At the r2SCAN level, the (100) facet of barium cadmium antimonide Ba2CdSb2 [Cmc2_1] (7.3 Å film) shows an ionization potential (IP) of 3.62 eV. According to PBEsol, CaZn4Si3 [P4/mmm] has an elastic constant C33 of 117.3 GPa, an elastic constant C44 of 44.52 GPa and a polycrystalline Poisson's ratio ν (Hill average) of 0.338. According to HSE06, bismuth on the sulfur site (site 1 of 2) in Pb5S2SeTe2 [C2] (1 in 6) has a computed largest eigenvalue gap in the neighborhood of the Fermi level of 0.562 eV and a computed electronic gap between occupied and empty levels of 0.000 eV. At the optPBE-vdW level, Hf4C2AsTe [P-6m2] shows a mean density of states in a window of roughly ±0.4 eV centred on EF of 0.337 states/eV per atom. At the PBEsol level, the (110) facet of intermetallic SrCa2Au3 [P4/mmm] (12.9 Å film) shows a mean density of states in a window of roughly ±0.2 eV centred on EF of 0.686 states/eV per atom. According to PBEsol, a (11-20) slab of zirconium tungsten vanadium carbide Zr2WVC4 (about 8 Å thick, with Hf for the outermost Zr) has a mean density of states in a window of roughly ±0.2 eV centred on EF of 0.402 states/eV per atom. At the HSE06 level, Th2N2Se [P-3m1] shows a computed VBM–CBM gap of 2.34 eV. According to PBEsol, carbon on the oxygen site in reidite (ZrSiO4) [I4_1/a] (1 in 16) has a net spin magnetization integrated over the cell of 2 Bohr magnetons and a max. atomic spin moment ms of 0.864 Bohr magnetons. According to HISS, a neutral ruthenium vacancy defect (next to 3 Pd, 2 Pt, 3 Ru and 5 Si) in ruthenium platinum palladium silicide Ru3PtPd2Si3 [Pm] (36-atom cell) has a mean density of states in a window of roughly ±0.4 eV centred on EF of 0.391 states/eV per atom. According to PBEsol, a neutral molybdenum vacancy defect (site 1 of 3) in tungsten molybdenum carbide WMo3C2 [P2] (24-atom cell) has a mean density of states in a window of roughly ±0.4 eV centred on EF of 0.514 states/eV per atom. At the PBEsol level, the (010) facet of magnesium zinc oxide MgZn3O4 [P2_1/m] (6.0 Å film) (remark: doubtful: the cell isn't fully relaxed) shows a conduction band minimum below the vacuum level of 4.52 eV. At the r2SCAN level, Ir substituting for Ni in BaNiO3 [P63mc] (1 in 6) (remark: doubtful) shows a computed largest eigenvalue gap in the neighborhood of the Fermi level of 0.523 eV and a computed electronic gap between occupied and empty levels of 0.523 eV.